single Nb adatom on clean AlN(10-10) | rev-vdW-DF2 (remark: the same calculation in r2SCAN+rVV10 missed its lab check on barriers; assumes that the spin changes freely along the path; functionals disagree on its spin) | hopping barrier along the easiest diffusion direction 0.708 eV | hopping diffusion barrier along the second easiest direction 2.698 eV